Computed values

* gaseous MoCl(OEt)⁻, sextet, anion of: chloro(ethoxo)molybdenum: r2SCAN-D4//ωB97X-D3(BJ) electronic energy gap (quartet minus sextet) 0.69 eV
* gaseous WF, name: tungsten monofluoride: B2GP-PLYP-D3(BJ)//ωB97X-D3(BJ) electronic energy gap (quartet minus sextet) 0.35 eV
* gaseous WI2⁻, sextet, anion of: tungsten diiodide: PBE0-D3(BJ)//ωB97X-D3(BJ) electronic energy gap (quartet minus sextet) 0.82 eV
* gaseous FeF2(CO)⁺, sextet, cation of: carbonyldifluoroiron: ωB97M-V//ωB97X-D3(BJ) electronic energy gap (quartet minus sextet) 0.33 eV
* gaseous CrO⁻, sextet, anion of: chromium monoxide: B2GP-PLYP-D3(BJ)//ωB97X-D3(BJ) (remark: a ground state's spin is unsure) electronic energy gap (quartet minus sextet) 0.05 eV
* gaseous Mo(NH3)⁻, sextet, anion of: amminemolybdenum: ωB97M-V//ωB97X-D3(BJ) (remark: the quartet is spin-contaminated, so the true gap may differ much; the ion is at best metastable) electronic energy gap (quartet minus sextet) 0.50 eV
* gaseous FeOCl, name: chlorooxoiron: B2GP-PLYP-D3(BJ)//ωB97X-D3(BJ) (remark: the quartet is spin-contaminated, so the true gap may differ much; a ground state's spin is unsure) electronic energy gap (quartet minus sextet) 0.66 eV
* gaseous Re(NH2)⁻, sextet, anion of: amidorhenium: r2SCAN-D4//ωB97X-D3(BJ) (remark: a structure keeps a stray imaginary mode) electronic energy gap (quartet minus sextet) 0.46 eV